Simulation summary

## wurtzite InN in P63mc, H on N's site
r2SCAN with HSE06 band edges results
remark: a further charge may be stable; this method missed its lab check
most positive thermodynamically stable charge state: 2 e
lowest stable defect charge state: 0.00 e